DFT results

## C1 W2 (No. 162), Cr interstitial (Cr_i)
r2SCAN results
remark: not checked against measurements
heat of solution of Cr from bulk chromium: 4.33 eV

## O interstitial close to the Si(111)/SiO2 interface, interface 1, 0.7 Å deep in Si, 2 bonded Si neighbours when charged 0, 2 when charged -2
TASK results
remark: one site in one model; one charge is only metastable; its rebonding leaves an atom further out short of a bond; the same calculation in HSE06 missed its lab check
trap energy ET − EV for the 0/-1 transition, referenced to the Si valence band: 3.61 eV
trap energy ET − EV for the 0/-2 transition, referenced to the Si valence band: 2.43 eV
trap energy ET − EV for the -1/-2 transition, referenced to the Si valence band: 1.24 eV